Calculated properties

We ran DFT-r2SCAN on Cl substituting for C (site 2 of 3) in Ti8C5 (R-3m) (5% Cl) and found that its density of states within about 0.4 eV of the Fermi energy is 0.463 states/eV per atom.

When Mn substituting for Fe in FeNi5P (P4/mmm) (1 in 4) is calculated with DFT-r2SCAN, the density of states within about 0.4 eV of the Fermi energy is 0.486 states/eV per atom, the spin polarization around the Fermi energy is -17.64 %, the total magnetic moment per cell is 19.83 μB and the largest local spin magnetic moment μ$_{spin}$ is 3.877 μB.

We ran DFT-r2SCAN on a neutral Pd-on-Mg antisite defect in MgPt$_6$Pd (Fm$\bar{3}$m, No. 225) (32-atom supercell) and found that its density of states within about 0.4 eV of the Fermi energy is 1.087 states/eV per atom.

When Ti3Rh2In3 (P-62m) is calculated with WC, the density of states within about 0.4 eV of the Fermi energy is 0.685 states/eV per atom.

When CaCu4P2 (R-3m) is calculated with DFT (LDA), the density of states within about 0.4 eV of the Fermi energy is 0.201 states/eV per atom.

We ran DFT-r2SCAN on neutral interstitial Cd in EuCd$_2$Sb$_2$ (P$\bar{3}$m1, No. 164) (30-atom supercell) and found that its density of states within about 0.4 eV of the Fermi energy is 0.535 states/eV per atom, its spin polarization around the Fermi energy is 78.92 %, its total magnetic moment per cell is 42.26 μB and its largest local spin magnetic moment μ$_{spin}$ is 6.569 μB.

We ran DFT-HSE06 on Ag substituting for Ti in Ti3Cu3O (Fd-3m) (1 in 12) and found that its density of states within about 0.4 eV of the Fermi energy is 0.544 states/eV per atom.

We ran WC on Al on the Sn site in NiCuSn$_4$ (P4/mmm, No. 123) (1/16 substitution) and found that its density of states within about 0.4 eV of the Fermi energy is 0.393 states/eV per atom.